HSEsol run on rhombohedral Ca4RhAg3 (R-3m), (10-10) surface, 5.8 Å film (remark: doubtful: it includes the strain energy of another functional's geometry) finished: surface energy per unit area = 0.73 J/m^2
GGA-PBEsol run on tetragonal Ti3ZnAl2 (P4/mmm) (remark: without LO-TO splitting) finished: highest-frequency Γ mode without LO–TO splitting = 310 cm^-1
r²SCAN run on rutile-type ruthenium dioxide, selenium at the oxygen position (Se_O), 1 in 16 finished: unit-cell parameter a = 4.581 Å, cell length c = 3.134 Å, average bond length at the dopant site (3 nearest neighbors) = 2.235 Å, volumetric strain based on volume per atom = 5.413 %
SG4 run on YRhGa (Pnma), (010) surface, 4.3 Å film finished: E_vac − E_F = 3.45 eV
MS1 run on Ti2Bi (I4/mmm), Pb substituting for Bi, 1 in 10 (remark: doubtful: it includes the strain energy of another functional's geometry) finished: substitution energy = 0.32 eV
HSEsol run on orthorhombic V2Rh3 (Immm), (001) surface, 20.6 Å film finished: N(E) within ~0.2 eV of E_F = 0.697 states/eV per atom
PBEsol+DMFT run on cubic ZrRhAs (F-43m) finished: calculated bandgap = 1.24 eV
GGA-PBEsol run on monoclinic ScZr2Au6 (C2/m), neutral zirconium on the gold site (Zr_Au) (next to 5 Au, 1 Sc and 4 Zr), 27-atom cell finished: N(E) within ~0.4 eV of E_F = 0.565 states/eV per atom
CHGNet 0.3.0 (machine-learned potential) run on KNa3H4 (Pm-3m) finished: bulk modulus K = 27 GPa
PET-OMat-S (machine-learned potential) run on tetragonal Sc6Cu4AlIn (I4/mmm) finished: formation enthalpy = -0.33 eV/atom
DFT-LDA run on rhombohedral BaRh2In (R-3m), (10-10) surface, 8.0 Å film finished: N(E) within ~0.2 eV of E_F = 0.763 states/eV per atom
r²SCAN run on trigonal In2AlAs3 (P-3m1), (10-10) surface, 13.6 Å film finished: N(E) within ~0.2 eV of E_F = 0.262 states/eV per atom
HSE run on orthorhombic NbVO5 (Pmn2_1) finished: calculated maximum gap around the Fermi energy = 3.482 eV, calculated energy of the lowest unoccupied state relative to the highest occupied state = 3.482 eV
DFT-LDA run on rhombohedral Ta2Co3Au2 (R-3m), (0001) surface, 13.3 Å film (remark: doubtful: it includes the strain energy of another functional's geometry) finished: surface energy per unit area = 1.67 J/m^2
r2SCAN+SOC run on monoclinic platinum digermanide (P2_1/c) finished: N(E) within ~0.4 eV of E_F = 0.398 states/eV per atom
HSE run on trigonal Cs2ThI6 (P-3m1) finished: formation enthalpy = -1.68 eV/atom